First-principles data

formula & space group & system & theory & remark & result \\
\hline
Si-rich a-SiN:H with 13 at.% H (Si52N56H16 model) & - & reaction Si-H + HCl → Si-Cl + H2 of one molecule with one Si-H bond, at one 1.5 Å bond picked for a low transition state and for a low product, with the attacked Si bonded to 1 H, 2 N and 1 Si, and the leaving H to 1 Si & transition-state theory on r²SCAN+rVV10 & not checked against measurements; the glass is a bond-switching model; no tunnelling or back reaction & log₁₀ A (pre-exponential factor A in s⁻¹, with zero-point correction, 25 °C) 13.5; log₁₀ k (k in s⁻¹, from the reactant complex, 400 °C) 9.3; log₁₀ k_eff (effective rate per bond in s⁻¹, equilibrium with 1 bar gas, 400 °C) 4.9; log₁₀ A (pre-exponential factor A in s⁻¹, with zero-point correction, 400 °C) 13.5; log₁₀ k (k in s⁻¹, from the reactant complex, 900 °C) 11.2; log₁₀ k_eff (effective rate per bond in s⁻¹, equilibrium with 1 bar gas, 900 °C) 5.8 \\
amorphous In-Ga-Zn-O (In:Ga:Zn = 1:3:6) & - & O atom (neighbours Zn at 1.91 Å (which has 4 O), In at 2.09 Å (5 O), In at 2.10 Å (5 O); 1.72 Å from the defect) at an O vacancy (charge +2; the missing O was bonded to 3 In and 1 Zn; nearest metals Zn at 2.4 Å, In at 2.4 Å, In at 2.5 Å, In at 2.7 Å and In at 2.9 Å) & HSE06 on r²SCAN geometries & such values missed their lab check; a learned potential made the glass; includes a lasting rearrangement of the glass & nuclear quadrupole coupling constant C_Q of ¹⁷O 5.31 MHz; quadrupole asymmetry parameter η 0.17 \\
amorphous In-Ga-Zn-O (In:Ga:Zn = 3:1:1) & - & Ga atom (bonded to 4 O; 1.65 Å from the defect) at an O vacancy (charge +2; the missing O was bonded to 2 In and 1 Ga; nearest metals Ga at 1.7 Å, In at 2.1 Å, In at 2.3 Å, In at 3.2 Å and Ga at 3.3 Å) & r²SCAN & such values missed their lab check; a learned potential made the glass & C_Q(⁷¹Ga) 19.1 MHz; quadrupole asymmetry parameter η 0.58 \\
monoclinic HfO2 & P21/c & Sr on Hf's site next to Ta on Hf's site, in its lowest form at each charge & r²SCAN & the supercell may bias an open shell's anisotropy; not checked against measurements & minimum eigenvalue of the elastic dipole tensor P(q = -2), electron chemical potential at the VBM (positive for a defect that expands the host) 10.3 eV; median eigenvalue of P_ij for q = -2 and E_F = E_v (positive = lattice expansion) 14.8 eV; maximum eigenvalue of the elastic dipole tensor P_ij for q = -2 and E_F = E_VBM (positive = expansive) 23.6 eV \\
substitutional N on the O site in amorphous Ga-Zn-O (Ga:Zn = 1:1) & - & at an O position whose bonds measured 1.85 and 1.89 Å to Ga and 2.12 and 2.25 Å to Zn before the defect was created & HSE & a learned potential made the glass; not checked against measurements, and a related check on crystals missed; one site in one model & reaction energy for filling the oxygen vacancy with ½N2 (charge state 0 → -1, Fermi level at the CBM, negative if favorable) -0.52 eV; reaction energy for filling the oxygen vacancy with ½N2 (charge state +2 → -1, Fermi level at the CBM, negative if favorable) -1.55 eV \\
HfS2, P-3m1 phase, with 11.1% of Hf replaced by Re (1.7 × 10^21 cm^-3) & - & bulk layered material, ordered neutral dopants, lattice constants fixed at pristine r2SCAN+rVV10 values, SOC neglected & r²SCAN on r²SCAN+rVV10 geometries & not checked against measurements & CB group velocity divided by that of the pristine host, corrected for supercell folding and taken at the level one electron per impurity atom would reach 0.95; unfolded CB spectral weight at E_F assuming 1 e⁻ per dopant 69 %; Re contribution to the conduction band at the energy reached by filling it with one electron per dopant 25 %; projection of the pristine host conduction band onto the atom the dopant replaces, at the Fermi energy assuming one electron per dopant 8.2 % \\
a single Pb adatom on bare AlN(10-10) & - & - & HSE06+D3(BJ)//r²SCAN+rVV10 & the same calculation in r2SCAN+rVV10 missed its lab check on metal adatoms & adsorption energy referenced to the isolated gas-phase atom (negative if bound) -2.696 eV \\
NiO(100) at zero adsorbate coverage & - & etch step PF3(g) → F (on 1 Ni) + PF2 (on 1 O), which forms POF2, where the POF2 is held as an anion (PF3 breaking its P-F bond), 1.38 nm² supercell & transition-state theory on ωB97M-V//r²SCAN+rVV10 & not checked against measurements; no Hubbard U & log10 of the rate in s⁻¹ at which a free site reacts over the barrier with the gas at 1 Torr, 25 °C -2.7; log10 of the rate in s⁻¹ at which a free site reacts over the barrier with the gas at 1 Torr, 250 °C -0.9; log10 of the rate in s⁻¹ at which a free site reacts over the barrier with the gas at 1 Torr, 600 °C 0.2; log10(k/s⁻¹) from an intermediate at 25 °C -4.7; log10(k/s⁻¹) from an intermediate at 250 °C 3.2; log10(k/s⁻¹) from an intermediate at 600 °C 7.3 \\
Cr at the coincidence interface of Cu(111) with bcc Ta(110) & - & one solute atom per 0.78 nm², matched at 14:10 surface cells, rotated by 10.2°, Ta strained by 3.1% and -2.7% & RPBE & the same calculation in r2SCAN missed its lab check; an idealized interface, with no sites tried inside the Ta; the conductor would break within itself first & Δ(2γ_int) per solute atom in the Rice-Wang model, solute on the Ta fracture surface (negative = embrittling) 0.31 eV \\
non-crystalline SiO2 with free OH at an areal density of 1.4 nm⁻² & - & etch step (*O)3Si(OH) + HF(g) + NH3(g) → (*O)2SiF(OH) + *OH + NH3(g) (HF breaking the Si-O back bond, with NH3 as the proton's relay), Si site with initial Si-O bond lengths of 1.62, 1.63, 1.65 and 1.66 Å, cleavage of the 1.66 Å bond, 1.45 nm² surface cell & r²SCAN+rVV10 & one patch of a glass that a learned potential made; one site of one small amorphous model; the saddle covers only a later part of the step; the saddle may be that of another motion; the surface is metastable, as it has a lower form & zero-point correction to the activation barrier (from the start of the path) 0.01 eV; ZPE(TS) − ZPE(separated reactants) 0.30 eV \\
reaction Si3H8* → SiH3SiH2* + SiH3* on Si-terminated CoSi2(111) precovered with 0.7 iPr-dad per nm² & - & 1.49 nm² cell, iPr-dad: 1,4-diisopropyl-1,4-diazabutadiene & r²SCAN+rVV10//rev-vdW-DF2 & the same calculation in rev-vdW-DF2 missed its lab check on clean surfaces' barriers; the clean surface's cell may differ in width & change in apparent activation energy relative to the clean surface, both measured from the gas phase -0.09 eV \\
bare amorphous Al2O3 & - & one impact of a neutral 15 eV Ar atom, impinging along the normal, 0.1 Å off the middle of the widest gap between top atoms, lateral distances 0.60 Å to O sitting 1.6 Å below the top and 1.78 Å to Al sitting 1.7 Å below the top, 0 K slab, depths referenced to the host's top atom (positive below, negative above) & r²SCAN molecular dynamics & one trajectory, not a mean; a learned potential made the glass & projectile depth d(t = 1.3 fs) -1.74 Å; projectile depth d(t = 8.9 fs) -1.09 Å; projectile depth d(t = 16.7 fs) -0.44 Å; projectile depth d(t = 25.7 fs) 0.19 Å; projectile depth d(t = 42.9 fs) 0.79 Å; projectile depth d(t = 77.6 fs) 1.00 Å \\
surface reaction SiH2Cl2_ad → SiH2Cl_ad + Cl_ad on Si-terminated TaSi2(10-12) in the presence of 7.9 coadsorbed Br per nm² & - & supercell area of 1.53 nm² & harmonic transition-state theory on r²SCAN+rVV10//rev-vdW-DF2 & the same calculation in rev-vdW-DF2 missed its lab check on clean surfaces' barriers; the surface itself rearranges; the layer rearranges into a lower form than its reference; the layer rearranges into a higher form than its reference, and a lower one may exist; an adsorbed state may be short-lived; the layer has a lower arrangement that the search missed; may include a further rebuilding of the surface; only an estimate, as no saddle converged & log10 of the site-normalized backward rate constant in s⁻¹ at unit coverages, 300 °C -2.1 \\
amorphous In-Ga-Zn oxide (In:Ga:Zn = 3:2:1) & - & O atom (bonded to 4 In at 2.13 to 2.30 Å), defect-free, quenched sample 3 & r²SCAN with semicore states & such values missed their lab check; a learned potential made the glass & nuclear quadrupole coupling constant C_Q of ¹⁷O -1.54 MHz \\
F–Si(100)(2×1) with one Si–F bond per dimer atom & - & N atom (in C2H6N; bonded to 2 C, and to Si of the surface) of reacted Sn(NMe2)4 (split into C6H18FN3Sn (with F from the slab, with no bond to the surface) and C2H6N (on Si)), coverage 0.85 × 10¹⁴ cm⁻² & r²SCAN ΔSCF on r²SCAN+rVV10 geometries & its lab check passed, but had no case like this; other products may be lower & N 1s core ionization energy (relative to the vacuum level of the surface with no adsorbate, calibrated using one experimental peak) 404.02 eV \\
dissociation of adsorbed Si2H6 into 2 adsorbed SiH3 on the Si-terminated NbSi2(10-12) surface precovered with 6.5 Br per nm² & - & supercell area of 1.53 nm² & rev-vdW-DF2 & not checked against measurements; the surface itself rearranges; an adsorbed state may be short-lived & reaction energy with each species adsorbed separately -0.29 eV \\
amorphous In-Ga-Zn-O (In:Ga:Zn = 2:3:1) & - & O atom (bonded to 2 In, 1 Ga and 1 Zn at 1.89 to 2.43 Å), quenched sample no. 8, free of defects & LAK on r²SCAN geometries & such values missed their lab check; a learned potential made the glass & nuclear quadrupole coupling constant C_Q of ¹⁷O -1.61 MHz \\
amorphous Ga-Zn-O with Ga:Zn = 2:1 & - & O atom (bonded to 2 Ga and 1 Zn; 3.46 Å from the defect) at an O vacancy (charge +2; the missing O was bonded to 3 Ga; nearest metals Ga at 2.3 Å, Ga at 2.4 Å, Ga at 2.7 Å, Zn at 2.9 Å and Ga at 3.1 Å) & LAK on r²SCAN geometries & such values missed their lab check; a learned potential made the glass; includes a lasting rearrangement of the glass & nuclear quadrupole coupling constant C_Q of ¹⁷O -6.14 MHz \\
outward diffusion of N at the Ru(10-11) surface & - & the most weakly bound atom of an adsorbed layer of 4.5 N atoms/nm² (3 per cell), with the others left on the surface, from its most stable site 2.15 to 4.3 Å deep to that up to 2.15 Å deep & rev-vdW-DF2 & not checked against measurements; not the effective barrier, as the route passes a lower minimum that would trap the atom & E_TS − E_IS without zero-point energy 1.23 eV \\
reactant complex of the gas-phase ligand exchange Hf(N(CH3)2)4 + Al(CH3)3 → Hf(N(CH3)2)3(CH3) + Al(N(CH3)2)(CH3)2 & - & in the singlet electronic state & ωB97X-D3(BJ) & - & length of the Hf–N bond that is cleaved in the reaction 2.31 Å; Hf-N Mayer bond order (bond broken by the reaction) 0.51; length of the Al–C bond that is cleaved in the reaction 2.03 Å; Al-C Mayer bond order (bond broken by the reaction) 0.93; Hf-C bond distance (bond that forms during the reaction) 2.76 Å; MBO(Hf–C) for the bond formed during the reaction 0.23 \\
reaction Cu(Me-amd)* → Cu(CH3NC(CH3)NCH2)* + H* on Al-terminated θ-CuAl2(001) precovered with 2.7 CH3CH(CH2)CH3 per nm² & - & 1.46 nm² cell, Me-amd: N,N'-dimethylacetamidinate & rev-vdW-DF2 & this method missed its lab check on clean surfaces' barriers; the surface itself rearranges; the layer rearranges into a higher form than its reference, and a lower one may exist; the search may have missed a lower arrangement of the layer & activation energy from the adsorbed reactant 0.91 eV; transition-state level on the energy profile, with the gas-phase reactant as zero -3.50 eV; change in apparent activation energy relative to the clean surface, both measured from the gas phase 0.23 eV \\
interstitial O near the interfaces of the HfO2/SiO2/Si(110) structure & - & 1.6 Å into the amorphous HfO2 from interface 3, the second interface of SiO2 with HfO2, bonded to 2 Hf + 1 O at charge 0, bonded to 3 Hf at charge -2, Fermi level at the VBM of Si, against O2 molecules & HSE & one site in one model; not checked against measurements & defect formation energy in charge state 0 1.21 eV \\
amorphous In-Ga-Zn-O (In:Ga:Zn = 2:1:3) & - & O atom (neighbours Ga at 1.85 Å (which has 4 O), Zn at 2.06 Å (3 O), In at 2.12 Å (5 O), Zn at 2.16 Å (4 O); 2.47 Å from the defect) at an O vacancy (charge 0; the missing O was bonded to 1 Ga and 2 Zn; nearest metals Ga at 1.4 Å, Zn at 1.5 Å, Zn at 2.1 Å, Zn at 3.1 Å and In at 3.5 Å), smeared by 1 eV, energy axis anchored to the peak position measured for ZnO & r²SCAN with a full core hole & not checked against measurements; a learned potential made the glass & maximum cross-section σ_max of the 1st of 3 O K-edge absorption peaks 0.82 Mb; σ_abs at O K-edge peak 2 of 3 0.92 Mb; O K-edge NEXAFS cross section at the 3rd of 3 maxima 0.69 Mb \\
zincblende GaAs & - & Ga–Ga complex (Ga(As)–Ga(As)), charge -1, spin 1/2, about C1 symmetry, nucleus: Ga with 4 Ga at 2.39 to 2.55 Å, part of the defect and with the most spin & PBEsol on HSE06 geometries & sensitive to the k-mesh; rough, as it's sensitive to the k-mesh; the isotropic part lacks core polarization & ⁶⁹Ga isotropic hyperfine coupling -13.5 MHz; Ga-69 dipolar hyperfine constant A_dip (A∥ = A_iso + 2A_dip) 47.2 MHz \\
(110) MgF2 & - & reaction Mg* + 2 F* + 2 N2H4(g) → Mg vacancy + MgF2(N2H4)2(g) at a top Mg atom (originally bonded to 5 F), 1.58 nm² supercell & rev-vdW-DF2//r²SCAN+rVV10 & not checked against measurements & overall energy of reaction per atom etched 2.98 eV \\
bare β-Ga2O3(010) & - & Al atom (in C4H10AlO; bonded to C and O, and to 3 O of the surface) of reacted AlMe2(OiPr) (split into C4H10AlO (on Ga and O) and CH3 (on Ga)), coverage 0.73 per nm² & PBEsol ΔSCF on r²SCAN+rVV10 geometries & its lab check passed, but had no case like this; the surface is metastable, as it has a lower form; its calibration, in a metal, may not carry over; other products may be lower & Al 2p3/2 core ionization energy (relative to the vacuum level of the surface with no adsorbate, calibrated using one experimental peak) 78.92 eV \\
single Ag impurity atom in amorphous BN with sp² bonding & - & q = -1, midgap Fermi level, mean over the most stable site in each supercell & HSE06 on r²SCAN geometries & not checked against measurements; the glass is a bond-switching model; the guest binds to a flaw of the glass in some cells; the glass settled further in some cells & solution energy relative to a free silver atom -0.19 eV \\
amorphous Ga-Zn-O with Ga:Zn = 1:5 & - & O atom (neighbours Ga at 1.88 Å (which has 4 O), Zn at 1.95 Å (4 O), Zn at 1.99 Å (4 O), Zn at 2.24 Å (5 O); 2.49 Å from the defect) at an O vacancy with one H 2.4 Å away (charge -1; as H on metal; the missing O was bonded to 4 Zn; the metals nearest to the vacant site are Zn at 1.6 Å, Zn at 1.6 Å, Zn at 1.8 Å, Zn at 2.3 Å and Zn at 3.2 Å) & LAK on r²SCAN geometries & such values missed their lab check; a learned potential made the glass; the structure isn't a minimum in HSE06; it may ionize in a larger cell; metals trap two of the electrons, and in HSE06 such forms are almost never as stable as charge +1 & nuclear quadrupole coupling constant C_Q of ¹⁷O -3.19 MHz; quadrupole asymmetry parameter η 0.49 \\
O vacancy near the SiO2/Si0.5Ge0.5(001) interface, Si0.5Ge0.5 coherently strained to Si & - & 5.7 Å into the amorphous SiO2 from interface 1, total charge 0, reaction: Si-Si + H2 → Si-H + H-Si & r²SCAN+rVV10 & one path at one site in one model; not checked against measurements & reverse activation energy 3.36 eV \\
the gas-phase ligand exchange SiH3N(CH3)2 + SiF4 → SiH2FN(CH3)2 + SiHF3 & - & - & ωB97M-V//ωB97X-D3(BJ) & - & Eckart tunnelling correction κ for the highest-energy TS at 100 °C 1; Eckart tunnelling correction κ for the highest-energy TS at 200 °C 1; Eckart tunnelling correction κ for the highest-energy TS at 300 °C 1; Eckart tunnelling correction κ for the highest-energy TS at 400 °C 1 \\
Mg at the Σ5 (001) twist grain boundary in fcc Ir & - & one solute atom per 0.74 nm² & r²SCAN & only its sign was checked against measurements & Rice-Wang change in cleavage work per impurity atom (negative when embrittling), impurity left in place on cleavage -0.41 eV; change in ideal work of separation per area, solute remaining where cleavage leaves it -0.09 J m⁻² \\
reaction HfCp(NH)Cl2* → Hf(HCl)CpNCl* on Hf/N-terminated HfN(100) & - & - & harmonic transition-state theory on optB88-vdW//rev-vdW-DF2 & the same calculation in rev-vdW-DF2 missed its lab check on barriers; no saddle, and the path may rise further & base-10 logarithm of the forward reaction rate constant in s⁻¹ at 200 °C -18.6; base-10 logarithm of the forward reaction rate constant in s⁻¹ at 300 °C -12.8; base-10 logarithm of the forward reaction rate constant in s⁻¹ at 400 °C -8.7; log10 of the reverse rate coefficient in s⁻¹ at 300 °C 11.6 \\